Simulation summary

When amorphous Zr-Ti-O (cation ratio Zr:Ti = 70:30) is calculated with DFT-r2SCAN (remark: a learned potential made the glass), the static relative permittivity is 25.864.

We ran DFT-r2SCAN on amorphous S-As-Ag (33 at.% As and 17 at.% Ag, balance S) (remark: a learned potential made the glass) and found that its static relative permittivity is 15.634.

When amorphous SiB₀.₃₄₁C₀.₇₅₆N₀.₃₄₁ (density 2.341 g/cm³) is calculated with DFT-r2SCAN (remark: a learned potential made the glass), the static relative permittivity is 12.747.

We ran DFT-r2SCAN on amorphous Ge₂TeSe₂ (remark: a learned potential made the glass) and found that its static relative permittivity is 17.128.